Task: estimate the r²SCAN result for an In atom (bonded to 5 O at 2.11 to 2.26 Å) in amorphous In-Ga-Zn-O (In:Ga:Zn = 10:1:1) (defect-free quenched configuration #5) (remark: such values missed their lab check, which had only other elements; a learned potential made the glass).
Answer: C_Q(¹¹⁵In) 147 MHz and electric field gradient asymmetry parameter 0.08

Task: estimate the r²SCAN result for an In atom (bonded to 5 O at 2.05 to 2.24 Å) in amorphous In-Ga-Zn-O (In:Ga:Zn = 3:1:1) (defect-free quenched configuration #8) (remark: such values missed their lab check, which had only other elements; a learned potential made the glass).
Answer: C_Q(¹¹⁵In) -244 MHz and electric field gradient asymmetry parameter 0.06

Task: estimate the HSE06 on r²SCAN geometries result for an In atom (bonded to 6 O at 2.08 to 2.34 Å) in non-crystalline In-Zn oxide of metal composition In:Zn = 2:1 (defect-free quenched configuration #5) (remark: such values missed their lab check, which had only other elements; a learned potential made the glass).
Answer: C_Q(¹¹⁵In) 271 MHz

Q: What does HSE06 on r²SCAN geometries give for an In atom (bonded to 5 O; 3.83 Å from the defect) at interstitial H (charge -1; as a hydroxyl; nearest metals In at 2.1 Å, In at 2.4 Å, In at 2.4 Å, In at 2.7 Å and In at 2.8 Å) in non-crystalline In-Ga oxide of metal composition In:Ga = 2:1 (remark: such values missed their lab check, which had only other elements; a learned potential made the glass; the structure isn't a minimum in HSE06; it may ionize in a larger cell; metals trap two of the electrons, and in HSE06 such forms are almost never as stable as charge +1; the sign means little, as η is near 1)?
A: The C_Q(¹¹⁵In) is 176 MHz.

Q: What does r²SCAN give for an In atom (bonded to 6 O; 3.97 Å from the defect) at an O vacancy holding one H (charge +1; as H on metal; the missing O was bonded to 1 In, 2 Ga and 1 Zn; nearest metals Ga at 1.8 Å, Zn at 1.8 Å, In at 2.2 Å, Ga at 2.9 Å and In at 3.7 Å) in amorphous In-Ga-Zn-O (In:Ga:Zn = 2:1:1) (remark: such values missed their lab check, which had only other elements; a learned potential made the glass)?
A: The C_Q(¹¹⁵In) is 138 MHz and the electric field gradient asymmetry parameter is 0.48.

Q: What does r²SCAN give for an In atom (with a share of the trapped electrons; neighbours O at 2.16, 2.26, 2.26 and 2.37 Å; H at 2.21 Å; nearest metal In at 2.77 Å; 1.86 Å from the defect) at an O vacancy holding one H (charge -1; as H on metal; the missing O was bonded to 4 In; nearest metals In at 1.9 Å, In at 2.0 Å, In at 2.3 Å, In at 2.9 Å and Zn at 3.7 Å) in amorphous In-Zn oxide (In:Zn = 5:1) (remark: such values missed their lab check, which had only other elements; a learned potential made the glass; it may ionize in a larger cell; metals trap two of the electrons, and in HSE06 such forms are almost never as stable as charge +1)?
A: The C_Q(¹¹⁵In) is -292 MHz and the electric field gradient asymmetry parameter is 0.30.

Task: estimate the r²SCAN result for an In atom (bonded to 6 O; 2.52 Å from the defect) at an O vacancy (charge +2; the missing O was bonded to 1 In and 3 Ga; nearest metals Ga at 2.1 Å, Ga at 2.2 Å, Ga at 2.3 Å, In at 2.5 Å and Ga at 3.1 Å) in amorphous In-Ga-Zn-O (In:Ga:Zn = 1:4:1) (remark: such values missed their lab check, which had only other elements; a learned potential made the glass; includes a lasting rearrangement of the glass).
Answer: C_Q(¹¹⁵In) 193 MHz and electric field gradient asymmetry parameter 0.80

Task: estimate the r²SCAN result for an In atom (bonded to 5 O at 2.09 to 2.31 Å) in non-crystalline In-Zn oxide of metal composition In:Zn = 1:3 (defect-free quenched configuration #6) (remark: such values missed their lab check, which had only other elements; a learned potential made the glass).
Answer: C_Q(¹¹⁵In) -184 MHz and electric field gradient asymmetry parameter 0.89

Task: estimate the HSE06 on r²SCAN geometries result for an In atom (bonded to 5 O at 2.07 to 2.13 Å) in non-crystalline In-Ga oxide of metal composition In:Ga = 3:1 (defect-free quenched configuration #6) (remark: such values missed their lab check, which had only other elements; a learned potential made the glass).
Answer: C_Q(¹¹⁵In) 245 MHz

Q: What does HSE06 on r²SCAN geometries give for an In atom (bonded to 5 O; to 6 O without the defect; 2.47 Å from the defect) at an O vacancy holding one H (charge -1; as H on metal; the missing O was bonded to 2 In and 2 Zn; nearest metals Zn at 1.5 Å, In at 1.7 Å, Zn at 2.1 Å, In at 2.5 Å and In at 3.5 Å) in amorphous In-Ga-Zn-O (In:Ga:Zn = 2:1:3) (remark: such values missed their lab check, which had only other elements; a learned potential made the glass; it may ionize in a larger cell; metals trap two of the electrons, and in HSE06 such forms are almost never as stable as charge +1)?
A: The C_Q(¹¹⁵In) is 202 MHz.

Q: What does r²SCAN give for an In atom (bonded to 6 O; to 5 O without the defect; 2.80 Å from the defect) at interstitial H (charge -1; as a hydroxyl; nearest metals Ga at 2.4 Å, Ga at 2.5 Å, Ga at 2.6 Å, Ga at 2.6 Å and In at 2.8 Å) in non-crystalline In-Ga oxide of metal composition In:Ga = 1:2 (remark: such values missed their lab check, which had only other elements; a learned potential made the glass; metals trap two of the electrons, and in HSE06 such forms are almost never as stable as charge +1; includes a lasting rearrangement of the glass; the sign means little, as η is near 1)?
A: The C_Q(¹¹⁵In) is -234 MHz and the electric field gradient asymmetry parameter is 0.98.

Q: What does LAK on r²SCAN geometries give for an In atom (bonded to 5 O; 3.31 Å from the defect) at an O vacancy (charge +2; the missing O was bonded to 2 In and 2 Zn; nearest metals Zn at 2.1 Å, In at 2.2 Å, In at 2.3 Å, Zn at 2.4 Å and Zn at 3.2 Å) in amorphous In-Ga-Zn oxide (In:Ga:Zn = 5:1:6) (remark: such values missed their lab check, which had only other elements; a learned potential made the glass)?
A: The C_Q(¹¹⁵In) is -99 MHz.

Task: estimate the HSE06 on r²SCAN geometries result for an In atom (bonded to 6 O at 2.12 to 2.28 Å) in amorphous In-Ga-Zn-O (In:Ga:Zn = 1:2:1) (defect-free quenched configuration #7) (remark: such values missed their lab check, which had only other elements; a learned potential made the glass).
Answer: C_Q(¹¹⁵In) 146 MHz

Q: What does HSE06 on r²SCAN geometries give for an In atom (bonded to 6 O at 2.13 to 2.23 Å) (the higher in coupling of 2 such) in amorphous In2O3 (defect-free, quenched sample 6) (remark: such values missed their lab check, which had only other elements; a learned potential made the glass)?
A: The C_Q(¹¹⁵In) is 161 MHz.

Task: estimate the r²SCAN result for an In atom (bonded to 6 O; 3.62 Å from the defect) (the lower in coupling of 2 such) at an O vacancy (charge 0; the missing O was bonded to 2 In and 1 Ga; nearest metals In at 1.7 Å, In at 1.9 Å, Ga at 2.6 Å, Ga at 3.1 Å and Ga at 3.4 Å) in amorphous In-Ga-Zn-O (In:Ga:Zn = 3:2:1) (remark: such values missed their lab check, which had only other elements; a learned potential made the glass).
Answer: C_Q(¹¹⁵In) -324 MHz and electric field gradient asymmetry parameter 0.54

Task: estimate the HSE06 on r²SCAN geometries result for an In atom (bonded to 6 O; 2.86 Å from the defect) at interstitial H (charge +1; as a hydroxyl; nearest metals Ga at 2.4 Å, Zn at 2.5 Å, In at 2.9 Å, Zn at 3.0 Å and Ga at 3.3 Å) in a-InGaZnO4 (cooling rate 3 K/ps) (remark: such values missed their lab check, which had only other elements; a learned potential made the glass).
Answer: C_Q(¹¹⁵In) 203 MHz